compound & space group & case & theory & remark & result \\
\hline
theta-Al₂O₃ & - & valence-band holes & r2SCAN + spin-orbit coupling & - & 600 K Seebeck coefficient when doped to 1e+18 carriers per cubic centimeter 747 uV/K; 600 K Seebeck coefficient when doped to 1e+19 carriers per cubic centimeter 549 uV/K; 600 K Seebeck coefficient when doped to 1e+20 carriers per cubic centimeter 352 uV/K; 600 K Seebeck coefficient when doped to 1e+21 carriers per cubic centimeter 163 uV/K \\
Hg5 Se1 Te4 & R3m, #160 & n-type carriers & r2SCAN + spin-orbit coupling & The undoped crystal's own electrons and holes change the coefficient by 10 μV/K or more up to 10¹⁹ per cm³ at 300 K, up to 10¹⁹ at 600 K and up to 10²⁰ at 900 K, and the second set's often at heavier doping and lower temperature too. Those values hang on the overlap, and on giving electrons and holes the same relaxation time. r2SCAN can close a real gap. HSE06 gives these bands a gap of 0.01 eV & 600 K Seebeck coefficient when doped to 1e+18 carriers per cubic centimeter -28 uV/K; 600 K Seebeck coefficient when doped to 1e+19 carriers per cubic centimeter -61 uV/K; 600 K Seebeck coefficient when doped to 1e+20 carriers per cubic centimeter -76 uV/K \\
LaInTe2 & Amm2 & holes & HSE06 + spin-orbit coupling & - & peak τ-scaled power factor σS²/τ at 300 K under the constraint abs(S) ≥ 100 μV K⁻¹ 6.2 ×10¹⁰ W/(m K² s); peak τ-scaled power factor σS²/τ at 600 K under the constraint abs(S) ≥ 100 μV K⁻¹ 18 ×10¹⁰ W/(m K² s); peak τ-scaled power factor σS²/τ at 900 K under the constraint abs(S) ≥ 100 μV K⁻¹ 42 ×10¹⁰ W/(m K² s) \\
InNb3(PO4)6 & R3 & - & DFT-r2SCAN & - & electronic dielectric constant 3.25; ionic part of the relative permittivity 7.55; refractive index (RI) 1.80; n_max − n_min 0.033; sub-bandgap reflectance 0.082; electronic dipole polarizability 50.0 Å³ per formula unit \\